Computed values

Crystal  Space group  System  Theory  Remark  Excess energy over the bulk crystal (0 K) [eV/atom]  Excess energy per nominal surface area (0 K) [J/m²]
trigonal Cu₂Al₃  P3̄m1, No. 164  freestanding [21̄1̄0]-oriented nanowire, 0.47 nm in diameter,, 5-atom Al₃Cu₂ repeat unit  r2SCAN meta-GGA  not checked against measurements; magnetic here, unlike the bulk, perhaps spuriously  1.279  1.68